{"compound": "As₃B₂GaInSb", "space_group": "No. 8", "method": "MACE-MPA-0 (machine-learned potential)", "E_form [eV/atom]": 0.14}
{"compound": "COV₂", "space_group": "No. 123", "method": "r²SCAN", "remark": "not the ground state; doubtful", "E_form [eV/atom]": -1.29}
{"compound": "B₂CaS₄", "space_group": "No. 66", "method": "r²SCAN+D3(BJ)-ATM", "E_form [eV/atom]": -1.14}
{"compound": "Cu₂W", "space_group": "No. 139", "method": "RPA@r²SCAN", "E_form [eV/atom]": 0.29}